Simulation summary

We ran DFT-HSE06 on Co1 Pt2 W1 [Cmcm, orthorhombic] (at 6 GPa) and found that its theoretical energy gap is 0.00 eV. When Pb4 S4 Te1 Zn1 [I4/m, tetragonal] is calculated with DFT-PBEsol, the E_f is -0.44 eV per atom. When Al3 Ga2 P8 Sc3 [Cmm2, orthorhombic] is calculated with DFT-PBEsol, the cell volume per atom is 22.2 Å³ per atom. When Co1 Ga1 S7 Y3 [P6_3, hexagonal] (spins ferromagnetic) is calculated with SOGGA, the largest local magnetic moment (spin contribution) is 1.557 Bohr magnetons.